First-principles data

Compound & Case & Theory & Remark & Result \\
\hline
organosilicate glass (SiCOH) with CH3/Si = 1/3 (Si30C10O55H30 model) & reaction Si-O + H2 → Si-H + H-O of one molecule with one Si-O bond, one 1.6 Å bond taken as typical, in a 164° Si–O–Si linkage with 4 O on the attacked Si and 2 Si on the leaving-group O, on reaching the transition state & r²SCAN+rVV10 & the glass is a bond-switching model & partial charge of the attacked silicon from Bader analysis 3.22 e; AIM charge on the departing oxygen atom -1.54 e; Bader charge q of the attacking H from the incoming molecule -0.63 e; Bader charge of the transferred hydrogen 0.58 e \\
organosilicate glass (SiCOH) with two methyl groups to three Si (modelled as Si27C18O45H54) & reaction Si-O + H2O → Si-OH + H-O of one molecule with one Si-O bond, at one 1.63 Å bond picked as typical, with the attacked Si bonded to 3 O and 1 C, and the leaving O to 2 Si at an angle of 145° to the bond, at the transition state & r²SCAN+rVV10 & the glass is a bond-switching model & partial charge of the attacked silicon from Bader analysis 3.15 e; AIM charge on the departing oxygen atom -1.56 e; Bader charge q of the O from the incoming molecule -1.39 e; Bader charge of the transferred hydrogen 0.66 e \\
Si22C22O33H66 model of organosilicate glass (SiCOH) with a methyl-to-silicon ratio of 1 & reaction Si-O + HBr → Si-Br + H-O of one molecule with one Si-O bond, at one 1.64 Å bond picked for a low transition state, with the attacked Si bonded to O at 1.61, O at 1.64, O at 1.64 and C at 1.84 Å, and the leaving O to 2 Si at an angle of 127° to the bond, in the product & r²SCAN+rVV10 & the glass is a bond-switching model & partial charge of the attacked silicon from Bader analysis 3.01 e; AIM charge on the departing oxygen atom -1.46 e; Bader charge q of the Br from the incoming molecule -0.71 e; Bader charge of the transferred hydrogen 0.63 e \\
amorphous hydrogenated silicon carbonitride (a-SiCN:H) containing 39 at.% hydrogen (Si36N22C28H54 model) & reaction Si-C + HF → Si-F + H-C of one molecule with one Si-C bond, at one 1.89 Å bond picked for a low product, with the attacked Si bonded to 1 H, 1 N and 2 C, and the leaving C to 1 H and 3 Si at angles of 90°, 110° and 146° to the bond, before the molecule comes & r²SCAN+rVV10 & the glass is a bond-switching model & partial charge of the attacked silicon from Bader analysis 2.83 e; AIM charge on the departing carbon atom -2.11 e \\
hydrogenated amorphous silicon carbide (SiC:H) with 42% H (modelled as Si40C44H60) & reaction Si-H + NH3 → Si-NH2 + H2 of one molecule with one Si-H bond, at one 1.49 Å bond picked as typical, with the attacked Si bonded to 2 H and 2 C, and the leaving H to 1 Si, at the transition state & r²SCAN+rVV10 & the glass is a bond-switching model & partial charge of the attacked silicon from Bader analysis 2.78 e; AIM charge on the departing hydrogen atom -0.52 e; Bader charge q of the N from the incoming molecule -1.52 e; Bader charge of the transferred hydrogen 0.41 e \\
non-crystalline SiO2 & reaction Si-O + HBr → Si-Br + H-O of one molecule with one Si-O bond, in the reactant complex for cleavage of one typical Si–O bond (length 1.61 Å, Si–O–Si angle 158°, Si center bound to 4 O, departing O to 2 Si) & r²SCAN+rVV10 & a learned potential made the glass & partial charge of the attacked silicon from Bader analysis 3.27 e; AIM charge on the departing oxygen atom -1.64 e; Bader charge q of the Br from the incoming molecule -0.18 e; Bader charge of the transferred hydrogen 0.19 e \\
non-crystalline SiOCN with 11 atom % H (represented by Si40O40N18C10H14) & reaction Si-O + NH3 → Si-NH2 + H-O of one molecule with one Si-O bond, product structure from scission of a representative 1.64 Å bond in a 114° Si–O–Si bridge, target Si originally bound to 4 O, departing O to 2 Si & r²SCAN+rVV10 & the glass is a bond-switching model & partial charge of the attacked silicon from Bader analysis 3.22 e; AIM charge on the departing oxygen atom -1.51 e; Bader charge q of the N from the incoming molecule -1.62 e; Bader charge of the transferred hydrogen 0.65 e \\
OSG (SiCOH) with a Si-CH2-Si to Si-O-Si ratio of 1:3 (Si32C16O48H32 cell) & reaction Si-C + NH3 → Si-NH2 + H-C of one molecule with one Si-C bond, initial state with the molecule next to the bond, one site chosen for a low-lying TS, bond length 1.86 Å, attacked Si neighbors: 2 O + 2 C, leaving C neighbors: 2 H + 2 Si, angles to the bond: 105°, 106°, 126° & r²SCAN+rVV10 & the glass is a bond-switching model & partial charge of the attacked silicon from Bader analysis 3.04 e; AIM charge on the departing carbon atom -1.48 e; Bader charge q of the N from the incoming molecule -1.18 e; Bader charge of the transferred hydrogen 0.39 e \\
amorphous hydrogenated silicon carbonitride (a-SiCN:H) containing 21 at.% hydrogen (Si46N32C26H28 model) & reaction Si-H + HF → Si-F + H2 of one molecule with one Si-H bond, at one 1.49 Å bond picked as typical, with the attacked Si bonded to H at 1.49, N at 1.80, C at 1.88 and C at 1.96 Å, and the leaving H to 1 Si, at the transition state & r²SCAN+rVV10 & the glass is a bond-switching model & partial charge of the attacked silicon from Bader analysis 2.80 e; AIM charge on the departing hydrogen atom -0.45 e; Bader charge q of the F from the incoming molecule -0.78 e; Bader charge of the transferred hydrogen 0.39 e \\
fluorosilicate glass (SiOF) with 7% F (modelled as Si36F8O68) & reaction Si-O + H2 → Si-H + H-O of one molecule with one Si-O bond, at one 1.62 Å bond picked as typical, with the attacked Si bonded to 4 O, and the leaving O to 2 Si at an angle of 150° to the bond, at the transition state & r²SCAN+rVV10 & the glass is a bond-switching model & partial charge of the attacked silicon from Bader analysis 3.22 e; AIM charge on the departing oxygen atom -1.52 e; Bader charge q of the attacking H from the incoming molecule -0.58 e; Bader charge of the transferred hydrogen 0.54 e \\
amorphous SiO2 with one OH group to six Si (modelled as Si36O75H6) & reaction Si-O + H2 → Si-H + H-O of one molecule with one Si-O bond, at one 1.62 Å bond picked as typical, with the attacked Si bonded to 4 O, and the leaving O to 2 Si at an angle of 131° to the bond, before the molecule comes & r²SCAN+rVV10 & the glass is a bond-switching model & partial charge of the attacked silicon from Bader analysis 3.27 e; AIM charge on the departing oxygen atom -1.63 e \\
PSG with a cation fraction P/(P + Si) of 1/9 (model Si32P4O74) & reaction Si-O + HF → Si-F + H-O of one molecule with one Si-O bond, one 1.6 Å bond taken as typical, in a 156° Si–O–Si linkage with 4 O on the attacked Si and 2 Si on the leaving-group O, on reaching the transition state & r²SCAN+rVV10 & the glass is a bond-switching model & partial charge of the attacked silicon from Bader analysis 3.28 e; AIM charge on the departing oxygen atom -1.54 e; Bader charge q of the F from the incoming molecule -0.82 e; Bader charge of the transferred hydrogen 0.68 e \\
hydrogen-free silicon oxycarbide glass with 9 atomic percent carbon (simulated as Si42C10O64) & reaction Si-O + H2 → Si-H + H-O of one molecule with one Si-O bond, in the reactant complex for cleavage of one typical Si–O bond (length 1.61 Å, Si–O–Si angle 121°, Si center bound to 4 O, departing O to 2 Si) & r²SCAN+rVV10 & the glass is a bond-switching model & partial charge of the attacked silicon from Bader analysis 3.25 e; AIM charge on the departing oxygen atom -1.62 e; Bader charge q of the attacking H from the incoming molecule 0.01 e; Bader charge of the transferred hydrogen 0.00 e \\
non-crystalline Si2N2O & reaction Si-N + NH3 → Si-NH2 + H-N of one molecule with one Si-N bond, at one 1.76 Å bond picked for a low transition state, with the attacked Si bonded to 2 O and 2 N, and the leaving N to 3 Si at angles of 116° and 130° to the bond, before the molecule comes & r²SCAN+rVV10 & a learned potential made the glass & partial charge of the attacked silicon from Bader analysis 3.20 e; AIM charge on the departing nitrogen atom -2.32 e \\
amorphous Si4O5N2 & reaction Si-O + NH3 → Si-NH2 + H-O of one molecule with one Si-O bond, at one 1.65 Å bond picked for a low transition state, with the attacked Si bonded to 2 O and 2 N, and the leaving O to 2 Si at an angle of 91° to the bond, in the product & r²SCAN+rVV10 & a learned potential made the glass & partial charge of the attacked silicon from Bader analysis 3.12 e; AIM charge on the departing oxygen atom -1.46 e; Bader charge q of the N from the incoming molecule -1.63 e; Bader charge of the transferred hydrogen 0.65 e \\
hydrogenated amorphous silicon nitride (SiN:H) with 20% H (modelled as Si44N62H26) & reaction Si-H + H2S → Si-SH + H2 of one molecule with one Si-H bond, at one 1.48 Å bond picked for a low product, with the attacked Si bonded to 1 H and 3 N, and the leaving H to 1 Si, with the molecule beside it, before it reacts & r²SCAN+rVV10 & the glass is a bond-switching model & partial charge of the attacked silicon from Bader analysis 2.95 e; AIM charge on the departing hydrogen atom -0.67 e; Bader charge q of the S from the incoming molecule 0.02 e; Bader charge of the transferred hydrogen -0.01 e \\